fragmentation Ta(HI)(NH)(a) → Ta(NH)(a) + HI(a) on (10-11)-oriented ε-TaN with nitrogen termination | rev-vdW-DF2 | Ta-I separation at the saddle point for the dissociating bond 3.64 Å | imaginary frequency of the transition state (magnitude, rigid slab) 24 cm-1 | transition-state net Bader charge of the adsorbate 0.50 e | ZPE(TS) − ZPE(reactant state) 0.00 eV